Computed values

Ba2In3Zn in Cm, no. 8 was studied in r2SCAN+rVV10, from the optical spectrum, where its free-carrier plasma energy equals 3.03 eV.
O6ScV2 in P2_1, no. 4 was studied in r2SCAN+U (remark: the magnetic order is undecided), where its net spin moment equals 0.11 μB per atom.
The (02-21) surface plane of HgSTeZn in R3m, no. 160 was studied in r2SCAN+rVV10, where its surface formation energy equals 0.50 J/m².
Experimentally, Cu2ZnSiSe4 (Pmn21) has a density of 5.25 g/cm³. Within r2SCAN, Cu2ZnSiSe4 in Pmn21 is found to have a density of 5.28 g cm⁻³, an energy relative to the most stable decomposition products of 2 meV/atom and a cohesive energy (E_coh) of 3.50 eV per atom.
Within derived from AMSET without the carriers' screening of phonons (r2SCAN's bands fitted to HSE06's, with spin-orbit coupling), and from the phonons' Boltzmann equation (r2SCAN+rVV10), chalcopyrite As2SiZn is found to have a maximum n-type thermoelectric figure of merit at 600 K (κL scaled from 300 K) of 0.305.
GeTe3Zr in Pnma, no. 62 was studied in G0W0@r2SCAN, where its onset of fast impact ionization (II) by conduction electrons in one-shot GW equals 3.12 eV, its computed Eg (G0W0, as used in the ionization rates) equals 0.31 eV, its fast impact ionisation onset E_onset for holes (G₀W₀) equals 2.8 eV and its one-shot GW lifetime of electrons 15 eV above the bottom of the conduction band equals 0.44 fs.
Within r2SCAN, RhSbTe in P2_13, no. 198 is found to have a BTE-calculated LTC along the a axis at room temperature using r2SCAN of 16.22 W m-1 K-1, a κ_lat,b (300 K, BTE, r2SCAN) of 16.22 W m-1 K-1, a c-axis κ_lat at room temperature from first-principles Boltzmann transport (r²SCAN) of 16.22 W m-1 K-1, a cutoff MFP giving half of the total lattice thermal conductivity at room temperature by the BTE with the r2SCAN meta-GGA of 71.7 nm, an isotopically pure average lattice thermal conductivity at room temperature (r2SCAN, BTE) of 17.08 W m-1 K-1 and a four-phonon contribution to the total scattering rate of heat-carrying phonons at room temperature (BTE, r2SCAN) of 5.5 %.
Cd2SnGeP4 in I-4 was studied in Boltzmann equation in r2SCAN+rVV10, where its fractional contribution of intermode tunnelling to κph at room temperature from the phonon Boltzmann equation in r2SCAN equals 0.39 %, its κL,max/κL,min at room temperature (r2SCAN, BTE) equals 1.10, its smallest eigenvalue of the κL tensor at room temperature (r2SCAN-BTE) equals 12.60 W m-1 K-1, its mean ratio of phonon line width to phonon frequency at room temperature (DFT-BTE, r2SCAN) equals 0.56 % and its average κ_lat (r2SCAN+vdW, 300 K) equals 13.5 W m-1 K-1.